Computed values

At the r2SCAN level, cubic titanium aluminum oxide (Ti3Al2O) [P4132] (remark: metallic, and in good metals electrons carry most of the heat) shows a Wiedemann–Franz estimate of κe at T = 300 K of 6.9 W/(m·K), a ratio of bulk to shear moduli (K/G) of 1.42, a longitudinal sound velocity of 8.40 km/s, a transverse sound velocity of 5.07 km/s, a Debye-averaged speed of sound of 5.60 km/s, a Debye temperature θD of 699 K and a minimum phonon thermal conductivity of 1.8 W/(m·K).
At the r2SCAN level, Sc3PtZn2 [P-3m1] (remark: metallic, and in good metals electrons carry most of the heat) shows a Wiedemann–Franz estimate of κe at T = 300 K of 18 W/(m·K), a ratio of bulk to shear moduli (K/G) of 2.21, a longitudinal sound velocity of 4.84 km/s, a transverse sound velocity of 2.57 km/s, a Debye-averaged speed of sound of 2.87 km/s, a Debye temperature θD of 326 K and a minimum phonon thermal conductivity of 0.81 W/(m·K).